Calculated properties

| crystal | space group | case | functional | remark | net magnetization [Bohr magnetons per atom] | measured |
|---|---|---|---|---|---|---|
| GdPdAl | Pnma, orthorhombic | - | PBEsol+U | - | 2.43 | - |
| ErZrCo2 | Fm-3m | +3% biaxial strain in the (110) plane, other dimensions held | hybrid DFT (HSE06) | - | 1.09 | - |
| FeCoPd4Ni10 | C2/m, monoclinic | - | DFT (r2SCAN) | - | 0.83 | - |
| CsTmS2 | P63/mmc | - | PBEsol+D3(BJ)+U | - | 0.46 | - |
| Ba2LaRhO6 | C2/m, monoclinic | - | BEEF-vdW | - | 0.20 | - |
| VAlO3 | P63/mmc, hexagonal | AFM ↑↓↑↓ | DFT (LDA) | - | 0.00 | - |
| YFeIn | C2/m, monoclinic | - | DFT (r2SCAN) | - | 0.67 | - |
| MnN2Se2 | P-3m1 | - | hybrid DFT (HSE06) | - | 0.60 | - |
| Cs2KVBr6 | Fm-3m, cubic | keeping the Cs2KVCl6 lattice | DFT (r2SCAN) | - | 0.20 | - |
| orthorhombic perovskite FeTiO3 | - | - | MVS | not the ground state | 0.80 | - |
| GdYP2 | R-3m, rhombohedral | ε_biax = +2.4% in the (0001) plane | PBEsol+U | - | 1.75 | - |
| ErCuO3 | R-3c | - | DFT (PBEsol) | not the ground state | 0.60 | - |
| MnCoGe | P-62m, hexagonal | - | DFT (r2SCAN) | doubtful: it relaxed to a cell whose proportions differ from the given one's by over 8% | 1.57 | MnCoGe (TiNiSi type, Pnma): saturation moment per atom 1.38 μB |
| fcc NpH2 | - | - | DFT (r2SCAN) | not the ground state | 1.23 | - |
| BaSrFe2O6 | P4/mmm | +4.5% shear strain between [001] and [100] | hybrid DFT (HSE06) | - | 0.80 | - |
| NaNiF3 | Pm-3m | - | LAK | - | 0.00 | NaNiF3 (phase not stated): saturation moment per atom 0.0118 μB (in a saturating field, 77 K, weak ferromagnetic moment of canted antiferromagnet) |
| Ta2MnSe4 | C2/m, monoclinic | parallel (FM) spin order | LDA (VWN) | - | 0.63 | - |
| ZrMn2Pd9 | P4/mmm, tetragonal | - | TASK | - | 0.76 | - |
| Tl2MnF4 | I4/mmm, tetragonal | keeping the Cs2MnF4 lattice | DFT (PBEsol) | - | 0.71 | - |
| Fr2CuCl5 | P4/mmm, tetragonal | ε_biax = +1.5% in the (001) plane | DFT (PBEsol) | doubtful: the k-mesh, or the interpolation on it, may be too coarse | 0.09 | - |
| Rb3RhO4 | I4/mmm, tetragonal | - | vdW-DF2 | - | 0.25 | - |
| Fe3PtNi4 | Pmmm, orthorhombic | +1% uniaxial strain parallel to [100] | WC | - | 1.36 | - |
| Na3MoO4 | I-42m, tetragonal | keeping the Na3CrO4 lattice | LAK | - | 0.12 | - |
| L12 Fe3Pt | Pm-3m, cubic | - | r2SCAN+SOC | - | 2.33 | saturation moment per atom 2.24 μB (Cu3Au type, 0 K, ordered state) |